Simulation summary

compound & space group & system & method & remark & result \\
\hline
La2Sn2O7 pyrochlore & - & Fe_Sn, 1 in 8 & DD-RSH-CAM & - & computed gap between the highest occupied and lowest unoccupied levels 2.077 eV; total spin magnetic moment of the cell 4 μ_B; largest atomic spin magnetic moment 4.133 μ_B \\
SiGeBi6O14 & C2 & - & GGA-PBEsol & - & average volume per atom 13.4 Å³ per atom \\
MnSe & #166 & As_Se (site 1 of 2), 1 in 12 & PBEsol+DMFT & not the ground state & max. long-lived d moment (PM state) 4.163 μ_B; largest instantaneous d-electron local moment 4.238 μ_B \\
Sr3PbCu2O4F4 & #38 & - & r²SCAN & - & average volume per atom 14.6 Å³ per atom \\